Within vdW-DF3-opt2, Y3PS2 (P-3m1, trigonal) is found to have a volume of 21.3 A^3/atom.